Calculated properties

We ran r2SCAN with a full core hole on an O atom (neighbours In at 2.17 Å (which has 5 O), In at 2.19 Å (5 O), In at 2.26 Å (4 O), In at 2.32 Å (5 O); 2.41 Å from the defect) at an O vacancy (charge 0; the missing O was bonded to 3 In; nearest metals In at 1.6 Å, In at 1.8 Å, In at 2.3 Å, Ga at 3.6 Å and In at 3.8 Å) in indium gallium oxide (amorphous, 3 In per 1 Ga) (1 eV broadening, energy scale calibrated to ZnO's measured peak) (remark: such values missed their lab check; a learned potential made the glass) and found that its X-ray absorption onset E_onset at the O K edge (0.25 Mb criterion) is 531.14 eV, its O K-edge XAS centroid (528–548 eV) is 537.88 eV, its O K-edge XAS peak position (1st of 5 peaks) is 532.7 eV, its O K-edge NEXAFS peak energy (2nd peak out of 5) is 535.4 eV, its position of the 3rd of 5 oxygen K-edge X-ray absorption peaks is 538.8 eV and its position of the 4th of 5 absorption peaks at the O K edge is 543.6 eV.

When the mean spectrum of 8 random O atoms in amorphous mixed oxide of indium, gallium and zinc in the atomic proportions 3:2:1 (defect-free, quenched sample 4, 1 eV broadening, energy scale calibrated to ZnO's measured peak) is calculated with r2SCAN with a full core hole (remark: such values missed their lab check; a learned potential made the glass), the X-ray absorption onset E_onset at the O K edge (0.25 Mb criterion) is 532.00 eV, the O K-edge XAS centroid (528–548 eV) is 538.52 eV and the position of the only O K-edge absorption peak is 534.3 eV.

When an O atom (of a hydroxyl; neighbours Ga at 1.88 Å (which has 4 O), In at 2.15 Å (6 O); H at 0.975 Å; 0.98 Å from the defect) at interstitial H (charge +1; as a hydroxyl; nearest metals Ga at 2.4 Å, Ga at 2.6 Å, In at 2.7 Å, Ga at 2.8 Å and Ga at 3.0 Å) in amorphous mixed oxide of indium, gallium and zinc in the atomic proportions 2:3:1 (1 eV broadening, energy scale calibrated to ZnO's measured peak) is calculated with r2SCAN with a full core hole (remark: such values missed their lab check; a learned potential made the glass), the X-ray absorption onset E_onset at the O K edge (0.25 Mb criterion) is 534.27 eV, the O K-edge XAS centroid (528–548 eV) is 539.27 eV and the position of the only O K-edge absorption peak is 536.1 eV.

When an O atom (neighbours Zn at 1.89 Å (which has 3 O), Zn at 1.99 Å (4 O), Zn at 2.10 Å (6 O), In at 2.19 Å (6 O); 2.65 Å from the defect) at an O vacancy (charge 0; the missing O was bonded to 1 In and 3 Zn; nearest metals In at 1.9 Å, Zn at 2.0 Å, Zn at 2.3 Å, Zn at 2.4 Å and In at 2.9 Å) in indium zinc oxide (amorphous, 1 In per 1 Zn) (1 eV broadening, energy scale calibrated to ZnO's measured peak) is calculated with r2SCAN with a full core hole (remark: such values missed their lab check; a learned potential made the glass; it may ionize in a larger cell), the X-ray absorption onset E_onset at the O K edge (0.25 Mb criterion) is 531.75 eV, the O K-edge XAS centroid (528–548 eV) is 538.65 eV, the O K-edge XAS peak position (1st of 2 peaks) is 535.2 eV and the O K-edge NEXAFS peak energy (2nd peak out of 2) is 538.3 eV.